[HSE06 hybrid DFT] Ga5N2P2As [#44], C_N center (site 2 of 2), on 1 of 10 sublattice sites: calculated widest gap near the Fermi level = 1.143 eV, calculated gap between filled and empty levels = 0.000 eV
[PET-MAD-S 1.6 (machine-learned potential)] La3AuGa2 [#123]: formation energy = -0.69 eV/atom
[DFT (PBEsol)] Lu2Au2In [P4/mbm], (100) surface, 3.9 Å film (remark: doubtful): density of states within about 0.2 eV of the Fermi level = 0.754 states/eV per atom
[DFT-LDA] Pt2B [#194], Pb_Pt center, on 1 of 16 sublattice sites: density of states within about 0.4 eV of the Fermi level = 0.418 states/eV per atom
[DFT-LDA] CdSnSCl2 [Cmcm]: calculated band gap = 2.18 eV [experiment: CdSnSCl2 (orthorhombic): band gap 2.87 eV]
[PET-MAD-S 1.6 (machine-learned potential)] Cu3NbSe3Te [R3m], S substituting for Te, 1 in 4: substitution energy = -0.69 eV
[DFT-LDA] Ta2Te3, neutral V_Ta center (11-fold site) in a sheet, 30-atom simulation cell: density of states within about 0.4 eV of the Fermi level = 0.433 states/eV per atom
[DFT (PBEsol)] BaAu [Pnma], (100) surface, 4.1 Å film: surface energy = 0.63 J/m2
[revTPSS] MoOI4 [#1]: density of states within about 0.4 eV of the Fermi level = 0.553 states/eV per atom
[PBEsol+DMFT] Pt7Ni4 [#2]: largest lasting moment of a d shell in the paramagnet = 0.393 μB, largest instantaneous moment of a d shell = 1.058 μB, mass enhancement of the quasiparticles = 1.617
[HSE06 hybrid DFT] CuGe2As3 [#44]: calculated band gap = 0.00 eV
[r2SCAN meta-GGA] NaVO2F2 [#4], Li_Na center, on 1 of 4 sublattice sites: lattice constant a = 6.292 Å, lattice constant b = 3.491 Å, lattice constant c = 7.057 Å, mean distance from the doped site to its 6 nearest neighbours = 2.122 Å, change in volume per atom = -3.809 %
[r²SCAN+rVV10] Fe3As [#223], neutral Fe_As center, 32-atom simulation cell: density of states within about 0.4 eV of the Fermi level = 0.460 states/eV per atom, spin polarisation near the Fermi level = -39.32 %, net spin moment of the cell = 67.4 μB, largest spin moment on one atom = 2.979 μB
[DFT (PBEsol)] Co2Rh4Ni5 [#2]: volume = 11.7 Å³/atom
[HSEsol+SOC] BaAu3Si [#107], (100) face, 9.3-Å-thick slab: work function = 3.66 eV
[HSE12+SOC] Ba3MgGe2 [#72]: calculated smallest direct gap = 0.660 eV
[r2SCAN meta-GGA] Au3In3Sn2, (110) film, about 10 Å thick ({110} on the underlying tetragonal axes), with Ag for the outermost In: work function = 4.34 eV
[r2SCAN meta-GGA] double perovskite Ca2CrSbO6, (010) face, 8.3-Å-thick slab: mean distance to the nearest neighbour = 1.933 Å, distance between the film's outermost nuclei = 7.575 Å, shortest distance between two atoms = 1.668 Å
[HSE06 hybrid DFT] Ca2BiAs [#123], (110) face, 5.0-Å-thick slab (remark: doubtful: it includes the strain energy of another functional's geometry): surface energy = 0.42 J/m2
[r²SCAN+SOC] Ag5In3 [Cmmm], Ge substituting for In (next to 8 Ag and 4 In), 1 in 12: density of states within about 0.4 eV of the Fermi level = 0.295 states/eV per atom
[mBEEF] YbNi4Au [F-43m], neutral Ni vacancy, 24-atom cell (remark: 4f moments left out): density of states within about 0.4 eV of the Fermi level = 0.796 states/eV per atom, spin polarisation near the Fermi level = -52.65 %, largest spin moment on one atom = 0.648 μB
[SevenNet-0 (machine-learned potential)] SrAuP [P213], (001) surface, 13.1 Å film: surface energy = 0.55 J/m2
[HSEsol] Ba3VO6 [#36] (remark: doubtful: a hybrid seldom loses a moment, so this one has probably kept a false state from its start): calculated widest gap near the Fermi level = 3.612 eV, calculated gap between filled and empty levels = 0.000 eV, largest spin moment on one atom = 0.000 μB
[DFT-LDA] ordered NiGe0.5Si0.5 [#11], (001) face, 11.3-Å-thick slab: work function = 4.44 eV